Q: What does r2SCAN+rVV10 give for Ag2SiP2 (space group I-42d)?
A: The volume is 18.1 Å³ per atom.

Q: What does r2SCAN give for Ni9Sn (space group Cmmm)?
A: The volume is 11.3 Å³ per atom.

Task: estimate the r2SCAN+D3 result for RhTeI (space group C2/m).
Answer: energy of formation -0.42 eV per atom

Task: estimate the r2SCAN+rVV10 result for chalcopyrite-ordered In0.5Ga0.5As.
Answer: calculated least direct gap 0.51 eV
Experiment gives In0.5Ga0.5As (alloy, F-43m) a band gap of 0.72 eV (polycrystal, 300 K, direct, n = 5e16 to 2.5e18 cm-3, photoconductivity).

Q: What does r2SCAN give for LaPd3Au2 (space group P6/mmm)?
A: The energy of formation is -0.65 eV per atom.

Q: What does HSEsol give for CsAgBr2 (space group Cmcm)?
A: The energy of formation is -1.22 eV per atom.

Task: estimate the r2SCAN result for Li3La3W2O12 (space group P1).
Answer: energy of formation -2.94 eV per atom

Task: estimate the r2SCAN result for LiMg2Pt (space group Fm-3m).
Answer: energy of formation -0.65 eV per atom

Q: What does HSEsol give for MgCdPN3 (space group Cc)?
A: The volume is 11.5 Å³ per atom.

Task: estimate the G0W0 from r2SCAN result for tetragonal SrZrO3 (space group I4/mcm).
Answer: least direct gap by G0W0 from r2SCAN 5.89 eV and excess of the least direct gap over the band gap by G0W0 from r2SCAN 0.08 eV

Task: estimate the r2SCAN+U result for Rb2KFeF5 (space group P-421m).
Answer: energy of formation -2.84 eV per atom

Q: What does r2SCAN give for Cr4Ti4N7 (space group P4/mmm)?
A: The largest atomic moment is 2.46 μB, the magnetisation is 0.00 T, the size of the spin polarisation at Fermi level is 0.0 % and the lead of parallel spins over the best other order is -74 meV per magnetic atom.

Task: estimate the PBE result for Li2Sr2Te3 (space group R-3m).
Answer: energy of formation -1.45 eV per atom

Q: What does r2SCAN give for Zr3Ru3As2P (space group P-62m)?
A: The density is 8.74 g/cm³, the energy above competing phases is 2 meV/atom, the cohesive energy is 6.05 eV/atom and the states at Fermi level is 0.68 per eV per atom.

Task: estimate the r2SCAN result for Ga2CrReO8 (space group Cmmm).
Answer: volume 10.4 Å³ per atom

Task: estimate the r2SCAN result for Eu2SiO4 (space group P-3m1).
Answer: energy of formation -3.12 eV per atom